r2SCAN meta-GGA run on orthorhombic YNi₂Tl [Pmma, orthorhombic] finished: interband ε2 (0.5 eV) = 80, interband ε2 (0.75 eV) = 49, interband ε2 (1 eV) = 42, interband ε2 (1.25 eV) = 31, interband ε2 (1.5 eV) = 23, interband ε2 (2 eV) = 17
r2SCAN meta-GGA run on tetragonal BaRh₄As₂ [P4₂/mnm, tetragonal] finished: interband ε2 (3 eV) = 10, interband ε2 (5 eV) = 6.8
r2SCAN meta-GGA run on trigonal Ti₈C₃P₂N₃ [P3̄m1, trigonal] finished: interband ε2 (0.5 eV) = 96, interband ε2 (0.75 eV) = 53, interband ε2 (1 eV) = 40, interband ε2 (1.25 eV) = 34, interband ε2 (1.5 eV) = 36, interband ε2 (2 eV) = 14
r2SCAN meta-GGA run on Hf2TaIn [P4/mmm] finished: interband ε2 (0.5 eV) = 26, interband ε2 (0.75 eV) = 26, interband ε2 (1 eV) = 23, interband ε2 (1.25 eV) = 19, interband ε2 (1.5 eV) = 16, interband ε2 (2 eV) = 17
r2SCAN meta-GGA run on tetragonal HfNiBC [P4/nmm, tetragonal] finished: interband ε2 (3 eV) = 11, interband ε2 (5 eV) = 9.1
r2SCAN meta-GGA run on rhombohedral AuZnSn₂ [R3m, rhombohedral] finished: interband ε2 (3 eV) = 10, interband ε2 (5 eV) = 3.3
r2SCAN meta-GGA run on WNiB [Pnma] finished: interband ε2 (3 eV) = 21, interband ε2 (5 eV) = 11
r2SCAN meta-GGA run on BaCaPtSi3 [Fmmm] finished: interband ε2 (0.5 eV) = 39, interband ε2 (0.75 eV) = 32, interband ε2 (1 eV) = 17, interband ε2 (1.25 eV) = 12, interband ε2 (1.5 eV) = 12, interband ε2 (2 eV) = 9.0
r2SCAN meta-GGA run on hexagonal LuRu₃B₂ [P6/mmm, hexagonal] finished: interband ε2 (0.5 eV) = 55, interband ε2 (0.75 eV) = 40, interband ε2 (1 eV) = 51, interband ε2 (1.25 eV) = 46, interband ε2 (1.5 eV) = 22, interband ε2 (2 eV) = 16
r2SCAN meta-GGA run on hexagonal ZrRu₆P₄ [P6̄m2, hexagonal] finished: interband ε2 (0.5 eV) = 24, interband ε2 (0.75 eV) = 31, interband ε2 (1 eV) = 31, interband ε2 (1.25 eV) = 26, interband ε2 (1.5 eV) = 27, interband ε2 (2 eV) = 25
r2SCAN meta-GGA run on monoclinic ScZr₂ [C2/m, monoclinic] finished: interband ε2 (3 eV) = 14, interband ε2 (5 eV) = 7.1
r2SCAN meta-GGA run on monoclinic Ca₄IrPt [C2/c, monoclinic] finished: interband ε2 (0.5 eV) = 48, interband ε2 (0.75 eV) = 33, interband ε2 (1 eV) = 30, interband ε2 (1.25 eV) = 23, interband ε2 (1.5 eV) = 18, interband ε2 (2 eV) = 12